First-principles data

compound, symmetry, system, functional, remark, result
Fe2TeO6 (001) surface, P42/mnm, 13.4 Å thick film, PBE+U, not the ground state; doubtful: it includes the strain energy of another functional's geometry, surface energy γ 1.4 J/m2
ZnSnN2 (11-20) surface, R3m, 8.5 Å thick film, GGA-PBEsol, -, calculated min. direct gap 0.255 eV
Sc3InGa2N6, R3, -, MACE-MPA-0 (machine-learned potential), -, volume per atom 14 Å3/atom
ordered Al0.4Ga0.6P (100) surface, I-4m2, 7.8 Å thick film, GGA-PBE, -, electron affinity χ 4.2 eV
InGaZnO4, R3m, "H substituting for O (next to 3 In and 1 Zn), substituted fraction x = 1/16", PBE+D4, doubtful: it includes the strain energy of another functional's geometry, substitution energy E_sub 4.5 eV
NbWS4, Pmma, -, PBE+D3(BJ), doubtful, DOS near E_F (about ±0.4 eV) 0.430 states/eV per atom
delta′-Ti2N (110) surface, I41/amd, 7.3 Å thick film, GGA-PBE, doubtful: it includes the strain energy of another functional's geometry, surface energy γ 2.7 J/m2
In5N2P3 (100) surface, Imm2, 3.9 Å thick film, GGA-PBE, doubtful: it includes the strain energy of another functional's geometry, surface energy γ 0.5 J/m2